Simulation summary

[PBEsol+SOC] AlB2-type VB2 (P6/mmm, no. 191): density of states within about 0.4 eV of the Fermi level = 0.404 states/eV per atom
[r2SCAN meta-GGA] wurtzite MgTe, pressure: 2 GPa: lattice constant a = 4.500 Å, lattice constant c = 7.334 Å, density = 3.922 g/cm³, mean distance to the nearest neighbour = 2.753 Å, shortest distance from Te to its first shell of neighbours = 2.753 Å, longest distance from Te to its first shell of neighbours = 2.758 Å; vs measured: MgTe (wurtzite (B4), P63mc) at ambient pressure: a = 4.53, c = 7.36 Å; MgTe (wurtzite, P63mc) at ambient pressure: density 3.85 g/cm³
[AFQMC] SrMg2H6 (P4/mmm, no. 123): cohesive energy = 2.513 eV/atom
[MS-PBEl] Ta2W2Ru (P-1): density of states within about 0.4 eV of the Fermi level = 0.706 states/eV per atom
[PET-OMAD-S (machine-learned potential)] Cu2HgSnSe3Te (Cm): bulk modulus = 57 GPa
[DFT (PBEsol)] MgSc2HfO6 (R3, no. 146): volume = 11.5 Å³/atom
[DFT (PBEsol)] Pd5SnAs (P4/mmm, no. 123): formation energy = -0.50 eV/atom
[HSE12s] VRuGe (P-6m2, no. 187), using the NbRuGe cell parameters (remark: without LO-TO splitting): highest zone-center phonon frequency = 250 cm-1
[r2SCAN+rVV10] Janus SnSSe, uniaxial [11-20] strain of +3%: theoretical smallest direct gap = 1.538 eV
[DFT-LDA] GaAlNAs (P3m1, no. 156), pressure: 9 GPa: density of states within about 0.2 eV of the Fermi level = 0.134 states/eV per atom
[r2SCAN meta-GGA] Sr2As2O2S3 (C2/m, no. 12) (remark: doubtful): mean electron effective mass = 0.40 m_e
[DFT (PBEsol)] Rb2YScSe3S (Pm, no. 6): mean electronic relative permittivity = 5.997, long-wavelength refractive index (mean over directions) = 2.449
[DFT-LDA] Ca4Au (Pm-3m, no. 221): density of states within about 0.2 eV of the Fermi level = 1.068 states/eV per atom
[DFT (PBEsol)] Y3Zn2Ga (P4/mmm, no. 123): lowest optical phonon at the zone centre (negative if imaginary) = 83.51 cm⁻¹
[r2SCAN meta-GGA] antifluorite Mg2C, (001) biaxial strain, ε = +1.5% (remark: without LO-TO splitting): highest zone-center phonon frequency = 392 cm-1
[vdW-DF2] beta-Ga2O3 (C2/m), -0.8% uniaxial strain along [100]: energy relative to the unstrained cell = 0.350 meV/atom, uniaxial stress, positive in tension = -1.083 GPa